Q: What does optB88-vdW give for monoclinic Co4NiSi10 [C2/m, monoclinic]?
A: The density of electronic states g(E) within roughly 0.4 eV on either side of the Fermi level is 0.302 states/eV per atom.

Task: estimate the PW91 result for HfTi4Se10 [P-3m1] (+2.4% biaxial strain in the (0001) plane).
Answer: density of electronic states g(E) within roughly 0.4 eV on either side of the Fermi level 0.292 states/eV per atom

Task: estimate the PBEsol result for triclinic Mo6PbSe4S4 [P-1, triclinic] (+1% (001) biaxial strain) (remark: doubtful: the average over energy may be far from the value at the Fermi level itself, and can even change the other way).
Answer: density of electronic states g(E) within roughly 0.4 eV on either side of the Fermi level 0.453 states/eV per atom

Task: estimate the LDA result for tetragonal Y2CoAl8 [P4/mmm, tetragonal].
Answer: density of electronic states g(E) within roughly 0.4 eV on either side of the Fermi level 0.329 states/eV per atom

Task: estimate the WC result for orthorhombic H2MnFeO4 [Pmc21, orthorhombic] (external pressure of 6 GPa).
Answer: density of electronic states g(E) within roughly 0.4 eV on either side of the Fermi level 0.306 states/eV per atom, spin polarisation near the Fermi level -93.90 % and highest spin magnetic moment among all atomic sites 3.647 Bohr magnetons

Q: What does PBE give for one-dimensional long-period superstructure PdCu3 [P4/mmm, tetragonal]?
A: The density of electronic states g(E) within roughly 0.4 eV on either side of the Fermi level is 0.300 states/eV per atom.

Task: estimate the BLYP result for orthorhombic Ru3RhCo2Al6 [Cmmm, orthorhombic] (+0.8% (001) biaxial strain).
Answer: density of electronic states g(E) within roughly 0.4 eV on either side of the Fermi level 0.574 states/eV per atom

Q: What does r²SCAN+rVV10 give for trigonal In8WSSe6 [P3m1, trigonal] (under +2.25% shear between [1-100] and [11-20])?
A: The density of electronic states g(E) within roughly 0.4 eV on either side of the Fermi level is 0.230 states/eV per atom, the total energy per atom referenced to zero strain is 0.667 meV/atom and the τ is 0.335 GPa.

Q: What does LDA give for monoclinic Hf3Zr3CN5 [P2/m, monoclinic]?
A: The density of electronic states g(E) within roughly 0.4 eV on either side of the Fermi level is 0.294 states/eV per atom.

Q: What does rev-vdW-DF2 give for orthorhombic WMo2ReS8 [Pmm2, orthorhombic] (+1.2% axial strain in the [010] direction)?
A: The density of electronic states g(E) within roughly 0.4 eV on either side of the Fermi level is 0.237 states/eV per atom, the total energy per atom referenced to zero strain is 0.226 meV/atom and the axial stress under uniaxial loading (tensile positive) is 0.546 GPa.

Task: estimate the PBEsol result for monoclinic HfNiSi4 [P2/c, monoclinic] (in the TiNiSi4 lattice).
Answer: density of electronic states g(E) within roughly 0.4 eV on either side of the Fermi level 0.339 states/eV per atom

Task: estimate the LDA result for trigonal Si3C2Ge [P3m1, trigonal] (external pressure of 3 GPa).
Answer: density of electronic states g(E) within roughly 0.4 eV on either side of the Fermi level 0.205 states/eV per atom

Task: estimate the PBE+D3(BJ) result for hexagonal NbW3S8 [P-6m2, hexagonal] (under uniaxial strain of +2% in the [0001] direction, other dimensions fixed).
Answer: density of electronic states g(E) within roughly 0.4 eV on either side of the Fermi level 0.190 states/eV per atom, total energy per atom referenced to zero strain 1.154 meV/atom and axial stress under uniaxial loading (tensile positive) 1.161 GPa

Q: What does PBEsol give for tetragonal Pb3Sn2S7 [I4/mmm, tetragonal] (remark: doubtful)?
A: The density of electronic states g(E) within roughly 0.4 eV on either side of the Fermi level is 0.192 states/eV per atom.

Task: estimate the PBE result for Ru4GeSn [P-6].
Answer: density of electronic states g(E) within roughly 0.4 eV on either side of the Fermi level 1.300 states/eV per atom

Task: estimate the r²SCAN+rVV10 result for trigonal Pb6C5Ge [P3m1, trigonal].
Answer: density of electronic states g(E) within roughly 0.4 eV on either side of the Fermi level 0.233 states/eV per atom

Q: What does PBEsol give for rhombohedral TaNb6N7 [R-3, rhombohedral]?
A: The density of electronic states g(E) within roughly 0.4 eV on either side of the Fermi level is 0.423 states/eV per atom.

Task: estimate the PBE result for orthorhombic GaAl2As3 [Cmcm, orthorhombic].
Answer: density of electronic states g(E) within roughly 0.4 eV on either side of the Fermi level 0.357 states/eV per atom

Q: What does PBEsol give for tetragonal La3In4Cl [I4/mcm, tetragonal] ((100) biaxial strain, ε∥ = -4.5%, ε⊥ = 0)?
A: The density of electronic states g(E) within roughly 0.4 eV on either side of the Fermi level is 0.415 states/eV per atom, the total energy per atom referenced to zero strain is 60.25 meV/atom and the ⟨σ∥⟩ (tension positive) is -8.796 GPa.

Q: What does r2SCAN give for cementite-type Pd3P?
A: The density of electronic states g(E) within roughly 0.4 eV on either side of the Fermi level is 0.361 states/eV per atom.

Task: estimate the r2SCAN result for orthorhombic Fe3Co4PtPd4 [Pmm2, orthorhombic].
Answer: density of electronic states g(E) within roughly 0.4 eV on either side of the Fermi level 0.596 states/eV per atom, spin polarisation near the Fermi level -54.54 % and highest spin magnetic moment among all atomic sites 3.269 Bohr magnetons

Q: What does LDA give for Pt4B3 [C2/c]?
A: The density of electronic states g(E) within roughly 0.4 eV on either side of the Fermi level is 0.239 states/eV per atom.

Q: What does PBE+D3 give for monoclinic Si8C7Ge [Pm, monoclinic] (+2.25% axial strain in the [001] direction)?
A: The density of electronic states g(E) within roughly 0.4 eV on either side of the Fermi level is 0.087 states/eV per atom.

Q: What does r2SCAN give for Ge3BiGaTe6 [R3m] (+2.4% biaxial strain in the (0001) plane) (remark: doubtful: the average over energy may be far from the value at the Fermi level itself, and can even change the other way)?
A: The density of electronic states g(E) within roughly 0.4 eV on either side of the Fermi level is 0.340 states/eV per atom.

Task: estimate the PBEsol result for orthorhombic Pb3CdSn2Se6 [Cmmm, orthorhombic] (remark: doubtful).
Answer: density of electronic states g(E) within roughly 0.4 eV on either side of the Fermi level 0.082 states/eV per atom

Task: estimate the r2SCAN result for monoclinic Ti4SSe7 [Pm, monoclinic].
Answer: density of electronic states g(E) within roughly 0.4 eV on either side of the Fermi level 0.255 states/eV per atom

Task: estimate the PBE result for ReWMoO9 [P2/m] (on the lattice of CrWMoO9).
Answer: density of electronic states g(E) within roughly 0.4 eV on either side of the Fermi level 0.126 states/eV per atom

Task: estimate the PBE result for monoclinic TiVO4 [P21/c, monoclinic] (under uniaxial strain of -2.4% in the [100] direction, other dimensions fixed).
Answer: density of electronic states g(E) within roughly 0.4 eV on either side of the Fermi level 0.416 states/eV per atom, spin polarisation near the Fermi level 88.37 %, highest spin magnetic moment among all atomic sites 0.930 Bohr magnetons, total energy per atom referenced to zero strain 6.688 meV/atom and axial stress under uniaxial loading (tensile positive) -8.237 GPa

Task: estimate the PBEsol result for CoFe2O4 [Fd-3m] (remark: doubtful).
Answer: density of electronic states g(E) within roughly 0.4 eV on either side of the Fermi level 1.044 states/eV per atom and spin polarisation near the Fermi level -34.60 %

Task: estimate the PBEsol result for trigonal HfZrVN3 [P-3m1, trigonal] (P-3m1 configuration, 33% heteroatomic pairs).
Answer: density of electronic states g(E) within roughly 0.4 eV on either side of the Fermi level 0.528 states/eV per atom

Q: What does PBEsol give for tetragonal Sr5Si3 [I4/mcm, tetragonal] (+1.5% (001) biaxial strain) (remark: doubtful)?
A: The density of electronic states g(E) within roughly 0.4 eV on either side of the Fermi level is 0.500 states/eV per atom.

Q: What does r2SCAN give for hexagonal HfTi5N6 [P-6m2, hexagonal]?
A: The density of electronic states g(E) within roughly 0.4 eV on either side of the Fermi level is 0.356 states/eV per atom.